- bcc Mo Σ23 asymmetric GB (40.5°, (5 -14 3)/(-5 -13 6)) with an interstitial C atom, site at rank 2 of 82 in descending stability according to a machine-learned interatomic potential, solute atoms per area 0.66 nm⁻²: PBEsol + Landauer transport (remark: the same calculation in r2SCAN missed its lab check on pure metals' clean boundaries) ΔRA relative to the clean boundary 0.069 fΩ m², area-specific resistance 0.960 fΩ m², average electron reflection coefficient, incident from the (5 -14 3) grain 54.9 %, average electron reflection coefficient, incident from the (-5 -13 6) grain 54.4 %, Landauer conductance per unit area 0.5694 ×10¹⁵ S/m²
- O at the Σ19 (331)[1-10] symmetric tilt grain boundary in fcc Cu, interstitial, 3.59 solute atoms per nm²: PBEsol + Landauer transport (remark: the same calculation in r2SCAN missed its lab check on pure metals' clean boundaries; the solute changed the boundary's structure; may not be converged) ΔRA relative to the clean boundary 0.144 fΩ m², area-specific resistance 0.396 fΩ m², 1 − T̄ (T̄ = mean electron transmission probability) 31.4 %, Landauer conductance per unit area 0.7935 ×10¹⁵ S/m²
- B at the (10-13)[1-210] symmetric tilt grain boundary in hcp Ru, interstitial segregant, 4.5 atoms/nm² of boundary: r²SCAN + Landauer transport (remark: this method missed its lab check on pure metals' clean boundaries; may not be converged) ΔRA relative to the clean boundary 0.050 fΩ m², area-specific resistance 0.369 fΩ m², 1 − T̄ (T̄ = mean electron transmission probability) 39.3 %, Landauer conductance per unit area 1.066 ×10¹⁵ S/m²
- substitutional Cl on the Al site of the Σ9(221)[1-10] symmetric tilt grain boundary in CsCl-type NiAl, segregant areal density 1.35 nm^-2: PBEsol + Landauer transport (remark: the same calculation in r2SCAN missed its lab check on pure metals' clean boundaries; a lower structure may exist; may not be converged) ΔRA relative to the clean boundary 0.030 fΩ m², area-specific resistance 1.09 fΩ m², 1 − T̄ (T̄ = mean electron transmission probability) 53.7 %, Landauer conductance per unit area 0.4925 ×10¹⁵ S/m²